Relaxed structures from a DFT study of P on Ga's site at the As core of the 30° Shockley partial in GaAs (F-43m)

They can include metastable forms and reference structures, such as a clean host or a free molecule. Learned potentials proposed many of the starting structures, and made any amorphous part.

The defect in the dipole's cell (As288Ga287P, charge -1, net moment 1 μB), relaxed in r2SCAN:
576
Lattice="21.4436 -19.6645 0.9696 20.3312 19.6645 -0.8532 0 0 16.0337" pbc="T T T"
As 12.514 9.443 -0.354
Ga 28.724 10.233 -0.298
As 17.195 6.133 -0.181
As 24.153 6.119 -0.155
Ga 19.516 6.941 -0.152
Ga 26.459 6.936 -0.21
As 19.494 9.397 -0.166
As 26.429 9.386 -0.217
Ga 14.845 10.237 -0.231
Ga 21.811 10.212 -0.164
As 14.864 12.693 -0.206
Ga 24.132 13.49 -0.165
As 21.911 2.849 -0.072
Ga 17.249 3.677 -0.115
Ga 24.216 3.668 -0.099
As 21.817 12.669 -0.13
Ga 17.195 13.497 -0.135
As 17.258 15.951 -0.051
As 24.168 15.952 -0.088
Ga 15.106 0.403 0.032
Ga 22.016 0.397 0.044
Ga 19.59 16.78 -0.03
As 12.824 -0.429 0.077
Ga 26.857 -2.858 0.238
Ga 12.916 -2.884 0.264
As 29.296 -6.93 0.407
Ga 10.699 -6.212 0.448
As 10.656 -3.788 0.431
As 31.643 -3.58 0.394
Ga 31.625 -6.061 0.497
As 8.386 -6.998 0.578
Ga 6.145 -2.879 0.642
Ga 34.002 -2.803 0.858
As 6.293 -0.374 0.879
Ga 4 0.442 0.929
As 41.239 -0.422 1.086
Ga 38.949 0.413 1.153
As 4.263 2.894 1.221
As 34.166 -0.362 1.276
Ga 6.609 3.747 1.367
As 6.649 6.191 1.414
Ga 34.495 3.749 1.501
As 34.531 6.191 1.529
Ga 9.002 6.957 1.576
Ga 11.336 10.271 1.624
As 11.453 2.826 1.733
As 32.196 2.992 1.668
As 13.7 6.143 1.732
Ga 29.911 6.997 1.663
As 29.892 9.435 1.679
Ga 13.758 3.683 1.821
Ga 27.68 3.676 1.846
As 27.625 6.132 1.784
Ga 22.992 6.934 1.849
Ga 16.024 6.953 1.811
As 16.008 9.411 1.786
As 22.963 9.387 1.837
Ga 18.333 10.219 1.836
Ga 25.272 10.202 1.796
As 25.264 12.652 1.825
As 18.427 2.856 1.911
As 25.382 2.853 1.908
Ga 20.74 3.667 1.919
As 20.68 6.121 1.861
As 18.347 12.676 1.87
Ga 20.668 13.493 1.884
Ga 23.039 16.784 1.942
As 23.213 -0.422 2.046
As 30.042 -0.407 1.951
Ga 25.515 0.401 2.007
As 20.72 15.949 1.965
As 9.532 -0.596 2.111
As 16.235 -0.412 2.083
Ga 11.715 0.396 2.096
Ga 18.542 0.404 2.053
As 18.744 -16.787 2.208
Ga 21.062 -15.963 2.177
As 21.036 -3.687 2.188
Ga 16.377 -2.864 2.202
Ga 23.349 -2.873 2.192
As 21.118 -13.506 2.255
Ga 16.504 -12.667 2.309
Ga 23.442 -12.693 2.268
As 16.503 -10.217 2.329
As 23.456 -10.234 2.296
Ga 18.813 -9.405 2.291
Ga 25.779 -9.414 2.346
As 18.786 -6.953 2.27
As 25.768 -6.957 2.313
Ga 14.141 -6.142 2.336
Ga 21.098 -6.14 2.258
As 14.079 -3.69 2.275
As 28.05 -3.676 2.286
Ga 30.371 -2.819 2.32
Ga 11.87 -9.418 2.445
Ga 28.093 -6.131 2.383
Ga 32.171 0.652 2.372
As 30.457 -10.235 2.498
As 11.843 -6.972 2.46
As 32.797 -6.92 2.539
Ga 9.54 -2.98 2.47
Ga 7.231 -6.189 2.596
As 7.237 -3.744 2.636
Ga 35.14 -6.14 2.757
As 35.193 -3.684 2.841
Ga 37.551 -2.884 2.932
As 2.881 -0.415 2.941
Ga 7.529 0.454 2.927
Ga 0.585 0.418 3.012
As 37.797 -0.431 3.139
Ga 35.514 0.371 3.239
As 7.796 2.873 3.352
As 35.624 2.86 3.456
Ga 33.382 6.996 3.55
Ga 10.177 3.607 3.644
As 10.172 6.092 3.613
Ga 31.089 3.843 3.682
As 31.057 6.256 3.667
Ga 12.5 6.943 3.708
As 12.5 9.418 3.655
Ga 28.737 10.221 3.703
As 28.844 2.859 3.837
As 17.195 6.128 3.83
Ga 26.466 6.943 3.794
As 19.492 9.394 3.842
As 26.433 9.393 3.788
Ga 14.831 10.228 3.778
Ga 21.809 10.209 3.846
As 14.85 12.69 3.805
Ga 24.129 13.485 3.847
As 14.94 2.853 3.86
As 21.914 2.85 3.933
Ga 17.257 3.673 3.902
Ga 24.217 3.667 3.906
As 24.16 6.121 3.85
Ga 19.515 6.939 3.859
As 21.816 12.665 3.878
Ga 17.183 13.494 3.877
As 24.171 15.943 3.921
Ga 22.046 0.398 4.036
Ga 28.912 0.379 3.976
As 17.238 15.949 3.968
Ga 19.569 16.779 3.984
As 19.748 -0.419 4.051
As 26.625 -0.423 4.055
Ga 15.068 0.403 4.09
As 22.203 -16.783 4.178
Ga 17.589 -15.963 4.229
Ga 24.534 -15.954 4.196
As 17.561 -3.688 4.202
As 24.527 -3.694 4.222
Ga 19.864 -2.871 4.179
As 12.759 -0.433 4.188
As 17.646 -13.503 4.297
As 24.596 -13.496 4.283
Ga 19.959 -12.686 4.267
As 19.969 -10.228 4.293
Ga 15.348 -9.407 4.342
Ga 22.287 -9.416 4.296
As 15.32 -6.959 4.324
As 22.265 -6.96 4.273
Ga 17.624 -6.139 4.273
Ga 24.585 -6.147 4.302
Ga 12.934 -2.883 4.291
Ga 26.845 -2.866 4.254
Ga 26.921 -12.661 4.371
As 13.047 -10.232 4.417
As 26.952 -10.204 4.375
As 29.299 -6.922 4.416
As 31.659 -3.576 4.4
Ga 29.289 -9.393 4.474
Ga 10.684 -6.165 4.485
Ga 31.63 -6.057 4.504
As 10.649 -3.707 4.508
As 8.386 -6.997 4.58
Ga 6.156 -2.906 4.693
Ga 34.04 -2.839 4.851
As 6.337 -0.439 4.867
Ga 32.257 0.65 4.856
Ga 4.048 0.422 4.963
As 41.173 -0.421 5.11
Ga 38.881 0.416 5.192
As 4.249 2.878 5.229
As 34.383 -0.426 5.27
Ga 6.595 3.695 5.336
As 6.647 6.154 5.406
Ga 34.517 3.757 5.48
As 34.538 6.198 5.537
As 32.234 2.975 5.633
Ga 8.991 6.939 5.578
Ga 11.329 10.263 5.631
As 11.388 2.788 5.732
As 13.679 6.115 5.741
Ga 29.908 6.991 5.696
As 29.897 9.423 5.69
Ga 13.724 3.649 5.823
Ga 27.671 3.677 5.823
As 27.619 6.131 5.791
Ga 16.01 6.936 5.817
As 15.998 9.396 5.791
As 22.961 9.382 5.845
Ga 18.324 10.207 5.843
Ga 25.271 10.191 5.804
As 25.258 12.639 5.836
As 30.242 -0.348 5.946
As 18.442 2.855 5.921
As 25.374 2.851 5.916
Ga 20.751 3.668 5.929
As 20.684 6.121 5.868
Ga 22.995 6.931 5.855
As 18.34 12.663 5.875
Ga 20.66 13.483 5.89
Ga 23.025 16.773 5.944
Ga 18.597 0.405 6.043
Ga 25.476 0.398 6.043
As 20.709 15.939 5.967
As 16.312 -0.424 6.062
As 23.185 -0.426 6.07
As 18.726 -16.785 6.221
Ga 21.045 -15.958 6.193
As 21.031 -3.69 6.201
Ga 16.409 -2.876 6.206
Ga 23.343 -2.876 6.205
Ga 11.619 0.372 6.241
As 21.109 -13.502 6.268
Ga 16.509 -12.664 6.317
Ga 23.431 -12.682 6.287
As 16.503 -10.214 6.342
As 23.454 -10.224 6.309
Ga 18.813 -9.405 6.303
As 18.783 -6.952 6.284
As 25.774 -6.943 6.327
Ga 14.163 -6.164 6.337
Ga 21.096 -6.143 6.271
As 14.12 -3.713 6.273
As 28.072 -3.654 6.292
Ga 30.4 -2.78 6.32
Ga 11.884 -9.459 6.435
Ga 25.778 -9.402 6.367
As 11.876 -7.025 6.431
Ga 28.103 -6.115 6.392
As 30.452 -10.249 6.503
As 32.79 -6.926 6.549
Ga 7.231 -6.224 6.609
Ga 9.523 -3.021 6.603
As 7.224 -3.786 6.675
Ga 35.13 -6.142 6.775
As 35.173 -3.684 6.875
As 2.841 -0.424 6.926
Ga 37.524 -2.873 6.95
Ga 0.565 0.417 6.999
Ga 7.338 0.427 6.954
As 9.509 -0.627 7.219
As 37.712 -0.414 7.192
Ga 35.417 0.449 7.328
As 7.761 2.843 7.344
As 35.607 2.907 7.479
As 10.156 6.083 7.619
Ga 33.377 6.991 7.565
Ga 10.151 3.599 7.653
Ga 31.089 3.725 7.671
As 31.074 6.176 7.67
Ga 12.488 6.935 7.715
As 12.493 9.409 7.661
Ga 28.732 10.193 7.704
As 28.815 2.883 7.836
As 17.195 6.13 7.835
Ga 26.459 6.927 7.804
As 26.429 9.374 7.795
Ga 14.827 10.216 7.784
As 14.851 12.676 7.81
Ga 28.996 0.439 7.91
As 21.915 2.846 7.946
As 14.946 2.851 7.859
Ga 17.259 3.678 7.902
Ga 24.218 3.664 7.917
As 24.153 6.114 7.86
Ga 19.515 6.937 7.865
As 19.487 9.39 7.851
Ga 21.804 10.2 7.854
As 21.803 12.654 7.886
Ga 17.182 13.486 7.88
Ga 24.114 13.466 7.854
As 24.134 15.917 7.926
As 26.694 -0.41 8.032
As 17.24 15.942 7.963
Ga 19.567 16.774 7.986
As 12.96 -0.46 8.133
As 19.728 -0.42 8.082
Ga 15.206 0.409 8.062
Ga 22.026 0.395 8.062
As 22.196 -16.787 8.184
Ga 17.59 -15.957 8.25
Ga 24.528 -15.961 8.21
As 17.558 -3.688 8.227
As 24.535 -3.685 8.23
Ga 19.862 -2.871 8.195
As 17.644 -13.499 8.311
As 24.594 -13.505 8.29
Ga 19.958 -12.685 8.283
As 19.971 -10.227 8.305
Ga 22.289 -9.415 8.312
As 15.311 -6.959 8.348
As 22.27 -6.958 8.285
Ga 17.618 -6.141 8.289
Ga 24.589 -6.14 8.314
Ga 12.983 -2.922 8.288
Ga 26.855 -2.857 8.256
Ga 26.929 -12.7 8.378
As 13.032 -10.227 8.445
As 26.954 -10.233 8.382
Ga 15.339 -9.41 8.358
As 29.293 -6.931 8.425
As 31.642 -3.581 8.412
Ga 29.285 -9.405 8.48
Ga 10.735 -6.316 8.471
Ga 31.623 -6.063 8.515
As 10.757 -3.908 8.47
As 8.405 -7.05 8.569
Ga 6.101 -2.922 8.698
Ga 34.001 -2.803 8.876
As 6.138 -0.45 8.862
Ga 3.903 0.416 8.99
As 41.209 -0.428 9.118
Ga 38.929 0.412 9.177
As 4.231 2.862 9.242
As 34.168 -0.361 9.292
Ga 6.599 3.646 9.362
As 6.647 6.117 9.424
Ga 34.495 3.749 9.523
As 34.53 6.191 9.554
Ga 8.983 6.93 9.589
Ga 11.327 10.256 9.639
As 11.421 2.807 9.716
As 32.194 2.994 9.689
As 13.687 6.13 9.743
Ga 29.912 6.991 9.682
As 29.894 9.428 9.699
As 9.569 -0.638 9.755
Ga 13.736 3.671 9.821
As 27.624 6.13 9.802
Ga 16.014 6.943 9.824
As 15.997 9.4 9.801
Ga 25.269 10.185 9.808
As 25.26 12.628 9.835
As 18.432 2.854 9.929
As 25.382 2.853 9.927
Ga 20.743 3.666 9.936
Ga 27.68 3.676 9.864
As 20.679 6.117 9.877
Ga 22.992 6.926 9.865
As 22.958 9.375 9.852
Ga 18.322 10.208 9.852
As 18.332 12.664 9.885
Ga 20.652 13.477 9.9
As 30.042 -0.407 9.969
Ga 25.515 0.401 10.027
As 20.69 15.932 9.976
Ga 23.005 16.757 9.952
As 16.277 -0.415 10.121
As 23.214 -0.421 10.069
Ga 11.752 0.384 10.062
Ga 18.572 0.405 10.081
As 18.74 -16.788 10.231
Ga 21.058 -15.963 10.21
As 21.038 -3.687 10.211
Ga 16.398 -2.868 10.229
Ga 23.349 -2.872 10.213
As 21.115 -13.506 10.279
Ga 16.503 -12.668 10.331
Ga 23.44 -12.698 10.305
As 23.455 -10.238 10.322
Ga 18.812 -9.407 10.312
As 18.786 -6.954 10.293
As 25.767 -6.962 10.335
Ga 21.098 -6.141 10.28
As 14.104 -3.698 10.317
As 28.048 -3.677 10.303
Ga 30.37 -2.819 10.337
As 16.502 -10.218 10.352
Ga 25.78 -9.422 10.375
Ga 14.15 -6.151 10.362
Ga 28.091 -6.133 10.402
Ga 9.56 -3.025 10.4
Ga 32.172 0.654 10.39
As 30.449 -10.256 10.51
Ga 11.876 -9.437 10.478
As 11.857 -6.995 10.506
As 32.792 -6.931 10.554
Ga 7.248 -6.267 10.582
As 7.272 -3.85 10.596
Ga 35.134 -6.147 10.774
Ga 7.465 0.318 10.79
As 35.189 -3.69 10.858
Ga 37.546 -2.889 10.952
As 2.825 -0.448 10.992
Ga 0.554 0.41 11.049
As 37.791 -0.436 11.166
Ga 35.51 0.368 11.262
As 7.804 2.75 11.352
As 35.623 2.857 11.477
Ga 10.161 3.585 11.646
As 10.163 6.075 11.619
Ga 33.38 6.998 11.577
Ga 31.087 3.847 11.703
As 31.053 6.261 11.692
Ga 12.492 6.933 11.723
As 12.495 9.409 11.67
Ga 28.739 10.22 11.724
As 17.188 6.123 11.844
Ga 26.466 6.944 11.812
As 26.433 9.393 11.806
Ga 14.827 10.222 11.795
As 14.847 12.685 11.822
As 14.926 2.86 11.867
As 28.844 2.861 11.856
Ga 17.249 3.67 11.912
Ga 24.217 3.667 11.925
As 24.159 6.12 11.868
Ga 19.508 6.929 11.873
As 19.481 9.38 11.858
Ga 21.795 10.185 11.86
As 21.792 12.632 11.891
Ga 24.102 13.431 11.858
Ga 17.18 13.489 11.895
As 24.11 15.866 11.918
Ga 28.912 0.381 11.994
As 21.914 2.851 11.952
As 17.235 15.944 11.987
Ga 19.566 16.772 12.004
As 19.752 -0.418 12.085
As 26.626 -0.422 12.074
Ga 15.05 0.413 12.088
Ga 22.049 0.4 12.062
As 22.211 -16.793 12.205
Ga 24.56 -15.988 12.246
As 17.564 -3.687 12.235
As 24.528 -3.693 12.241
Ga 19.867 -2.87 12.203
As 12.731 -0.413 12.175
Ga 17.587 -15.964 12.252
As 17.645 -13.504 12.318
As 24.604 -13.524 12.311
Ga 19.957 -12.687 12.29
As 19.968 -10.229 12.314
Ga 22.286 -9.415 12.317
As 22.265 -6.96 12.293
Ga 17.623 -6.139 12.296
Ga 24.585 -6.146 12.32
Ga 12.911 -2.865 12.302
Ga 26.845 -2.866 12.272
Ga 26.94 -12.716 12.394
As 26.96 -10.244 12.392
Ga 15.346 -9.404 12.367
As 15.319 -6.956 12.355
As 29.297 -6.932 12.431
As 31.657 -3.58 12.416
As 13.045 -10.23 12.455
Ga 29.287 -9.406 12.489
Ga 10.662 -6.121 12.494
Ga 31.628 -6.063 12.519
As 10.61 -3.642 12.508
As 8.384 -7.003 12.601
Ga 6.077 -3.037 12.563
As 6.409 -0.681 12.756
Ga 34.039 -2.842 12.869
Ga 4.18 0.33 12.921
Ga 32.256 0.65 12.874
As 41.165 -0.429 13.148
Ga 38.878 0.414 13.22
As 34.38 -0.429 13.291
As 4.318 2.807 13.253
Ga 6.675 3.613 13.399
As 6.678 6.1 13.431
Ga 34.515 3.755 13.5
As 34.538 6.196 13.558
Ga 9.003 6.938 13.592
Ga 11.334 10.266 13.646
As 11.39 2.855 13.744
As 32.232 2.975 13.651
Ga 29.906 7.006 13.721
As 29.89 9.442 13.723
Ga 13.727 3.671 13.837
Ga 27.671 3.682 13.842
As 13.688 6.134 13.757
As 27.619 6.137 13.811
Ga 16.016 6.945 13.832
As 16.003 9.404 13.809
Ga 25.27 10.192 13.823
As 18.431 2.856 13.935
As 25.375 2.854 13.935
Ga 20.743 3.667 13.945
As 20.68 6.119 13.885
Ga 22.993 6.93 13.872
As 22.96 9.38 13.861
Ga 18.329 10.211 13.86
As 25.259 12.637 13.852
As 18.346 12.667 13.893
Ga 20.666 13.484 13.906
As 30.242 -0.35 13.963
As 20.723 15.94 13.983
Ga 23.044 16.772 13.958
As 16.269 -0.415 14.079
As 23.187 -0.424 14.092
Ga 18.566 0.406 14.062
Ga 25.478 0.401 14.063
As 18.73 -16.787 14.24
Ga 21.052 -15.965 14.212
As 21.033 -3.688 14.222
Ga 16.383 -2.867 14.222
Ga 23.344 -2.874 14.223
Ga 11.476 0.431 14.154
As 21.113 -13.506 14.286
Ga 16.508 -12.663 14.335
Ga 23.437 -12.688 14.303
As 23.457 -10.229 14.324
Ga 18.813 -9.404 14.321
As 18.784 -6.952 14.304
As 25.777 -6.951 14.339
Ga 21.096 -6.141 14.289
As 14.087 -3.69 14.295
As 28.073 -3.658 14.308
Ga 30.4 -2.782 14.336
As 16.504 -10.214 14.362
Ga 25.783 -9.411 14.374
Ga 14.145 -6.142 14.355
Ga 28.104 -6.119 14.406
As 30.457 -10.251 14.517
Ga 11.87 -9.421 14.457
As 11.847 -6.976 14.453
As 32.791 -6.924 14.564
Ga 7.229 -6.207 14.629
As 7.177 -3.773 14.625
Ga 9.415 -2.849 14.567
Ga 35.132 -6.141 14.793
As 35.177 -3.683 14.893
As 2.917 -0.427 14.913
Ga 37.529 -2.875 14.971
Ga 0.623 0.411 15.003
P 7.316 0.593 14.96
As 9.414 -0.455 15.247
As 37.711 -0.416 15.216
Ga 35.416 0.447 15.348
As 7.895 2.927 15.502
As 35.608 2.904 15.495
As 10.201 6.149 15.642
Ga 33.374 6.999 15.578
Ga 10.241 3.686 15.724
Ga 31.088 3.727 15.688
As 31.073 6.179 15.688
Ga 12.521 6.979 15.735
Ga 28.997 0.44 15.927
As 14.934 2.856 15.875
As 28.815 2.884 15.853
As 26.696 -0.41 16.049
As 19.713 -0.417 16.095
As 22.221 -16.791 16.195
Ga 24.562 -15.98 16.202
As 17.545 -3.682 16.238
As 24.537 -3.686 16.245
Ga 19.852 -2.869 16.21
Ga 17.59 -15.958 16.263
As 17.646 -13.5 16.326
As 24.607 -13.516 16.295
Ga 19.959 -12.685 16.296
As 19.973 -10.228 16.32
Ga 22.29 -9.413 16.323
As 22.272 -6.957 16.299
Ga 17.611 -6.135 16.303
Ga 24.591 -6.141 16.324
Ga 26.939 -12.698 16.373
As 26.959 -10.231 16.389
Ga 15.336 -9.403 16.372
As 15.303 -6.951 16.358
As 13.028 -10.215 16.453
Ga 29.289 -9.404 16.494
